Computed values

[HISS] RaCa₂As₂ (#164), (112̄0) face, 9.7 Å thick film: valence band maximum below the vacuum level = 4.04 eV
[PBEsol] ilmenite-type LiNbO3 (R-3), K substituting for Nb, 1 in 8: average bond length at the dopant site (6 nearest neighbors) = 2.686 Å, ΔV_atom/V_atom = 5.088 %